[r²SCAN+rVV10] clean β-Ga2O3(010) surface, surface O atom (bonded to 2 Ga, and to Si of the adsorbate; level with the adsorbate-free surface's top heavy atom) beside reacted SiH2I2 (split into SiH2 (on O) and 2 × I (on Ga)), coverage 0.73 per nm² (remark: the surface is metastable, as it has a lower form; other products may be lower): minimum bond distance r_min(O–Ga) = 1.90 angstrom, distance from O to its farthest bonded Ga neighbor = 2.08 angstrom, surface–adsorbate O–Si bond length = 1.66 angstrom